Within r2SCAN-L, trigonal CdAgCl<sub>3</sub> in P-31m, no. 162 is found to have a volume of 24.7 Å³/atom.
orthorhombic Ba<sub>2</sub>Ta<sub>2</sub>O<sub>7</sub> in Cmcm, no. 63 (20 GPa) was studied in DFT (r2SCAN), where its static dielectric constant equals 22.7.
monoclinic GaIn<sub>2</sub>B<sub>2</sub>As<sub>5</sub> in Cm, no. 8 was studied in hybrid DFT (HSE06), where its hole mass (harmonic mean over directions) equals 0.147 m_e and its energy of mixing from GaB4As5 and GaIn4As5 in the Cm structure equals 189.3 meV/atom.
Within vdW-DF3-opt1, Sc2Zn2Sn in Cmmm is found to have a volume of 18.5 Å³/atom.
Within EAM (force field), TiPd2 in I4/mmm (+3% uniaxial strain along [100]) is found to have an energy relative to the unstrained cell of 0.129 meV/atom and a uniaxial stress, positive in tension of 0.043 GPa.
Within BEEF-vdW, monoclinic Ca<sub>4</sub>YScS<sub>6</sub> in C2/m, no. 12 is found to have a formation energy of -2.13 eV/atom.
rhombohedral W<sub>2</sub>GaC in R3m, no. 160 was studied in SevenNet-0 (machine-learned potential), where its elastic constant C44 equals 31.19 GPa, its Poisson's ratio (Hill average) equals 0.387, its longitudinal speed of sound in a polycrystal equals 4.334 km/s, its transverse speed of sound in a polycrystal equals 1.858 km/s and its elastic Debye temperature equals 263.1 K.
orthorhombic V<sub>5</sub>Fe in Cmmm, no. 65 was studied in hybrid DFT (HSE06), where its density of states within about 0.2 eV of the Fermi level equals 0.650 states/eV per atom.
BeMg4S4Te in R3m was studied in r2SCAN+D4, where its mean electron effective mass equals 0.28 m_e.
cubic Cs<sub>2</sub>NaAlF<sub>6</sub> (under biaxial strain of +1% in the (001) plane) was studied in DD-r2SCANH, where its calculated band gap equals 12.42 eV.
rhombohedral NaTlSe<sub>2</sub> in R-3m, no. 166 was studied in PET-OMat-S (machine-learned potential), where its shear modulus (Hill average) equals 11.30 GPa, its Young's modulus (Hill average) equals 30.34 GPa, its elastic constant C11 equals 49.63 GPa, its elastic constant C12 equals 36.62 GPa, its elastic constant C13 equals 18.56 GPa and its elastic constant C33 equals 46.42 GPa.
tetragonal Zr<sub>2</sub>AuCu in P4/mmm, no. 123 was studied in PET-OMat-S (machine-learned potential) (remark: doubtful: it relaxed to a cell whose proportions differ from the given one's by over 8%), where its bulk modulus equals 119 GPa.